Calculated properties

| compound | space group | system | method | remark | result |
|---|---|---|---|---|---|
| orthorhombic HfSnO4 | Pmma, no. 51 | - | HSE06 | - | net moment 0.00 μB/atom |
| ThCo2Ni3 | Cmmm | (221) surface | r2SCAN | - | work function 3.86 eV |
| cubic AgTe3 | Im-3m, no. 229 | - | r2SCAN+rVV10 | - | shear modulus 24 GPa; Young's modulus 64 GPa |
| Hf3CS3 | P21/m | - | r2SCAN+rVV10 | - | spin polarisation of the current, negative for the minority spin 0.00 %; root-mean-square Fermi velocity 4.61 10⁵ m/s; lowest plasma frequency of any direction 1.18 eV; resistivity times mean free path 41.9 10⁻¹⁶ Ω m²; resistivity times mean free path, along the best axis 18.1 10⁻¹⁶ Ω m²; resistivity times mean free path, along the worst axis 160.6 10⁻¹⁶ Ω m² |
| tetragonal Al2GeTe | I-42d, no. 122 | temperature: 300, mass of: Al, mass: 69.7 | Boltzmann equation in r2SCAN+rVV10, with Al's mass set to 69.7 | - | share of the lattice thermal conductivity that is tunnelling between modes at 300 K by the Boltzmann equation in r2SCAN, with one element's mass changed 1.07 %; share of the heat-carrying phonons' scattering that is by four-phonon collisions at 300 K by the Boltzmann equation in r2SCAN, with one element's mass changed 10.2 %; free path beyond which half of the heat is carried at 300 K by the Boltzmann equation in r2SCAN, with one element's mass changed 124.2 nm; lattice thermal conductivity along a at 300 K by the Boltzmann equation in r2SCAN, with one element's mass changed 14.06 W/(m K); lattice thermal conductivity along b at 300 K by the Boltzmann equation in r2SCAN, with one element's mass changed 14.06 W/(m K); lattice thermal conductivity along c at 300 K by the Boltzmann equation in r2SCAN, with one element's mass changed 13.45 W/(m K) |
| (110) triclinic Gd3AlO6 surface | P-1, no. 2 | - | r2SCAN | - | surface energy 0.89 J/m2 |
| rhombohedral Cd5Se4S | R3m, no. 160 | - | r2SCAN | - | shear modulus 16 GPa; Young's modulus 43 GPa |
| rhombohedral Mg3MnO4 | R-3m, no. 166 | - | r2SCAN+U | - | largest atomic moment 4.23 μB; magnetisation 0.00 T; lead of parallel spins over the best other order -52 meV per magnetic atom |
| Ti4NbIn3 | I4/mmm | - | r2SCAN | - | net moment 0.00 μB/atom |
| Be2Ge2As3P | C2 | (31-1) surface | r2SCAN+rVV10 | may be polar | surface energy 1.22 J/m2 |
| Mn2AlB4 | Immm | - | r2SCAN | - | density 5.09 g/cm³; energy above competing phases 53 meV/atom; cohesive energy 5.22 eV/atom; states at Fermi level 0.21 per eV per atom |
| hexagonal Ba3Co(CN)3 | P6_3/m, no. 176 | - | r2SCAN | - | net moment 0.00 μB/atom |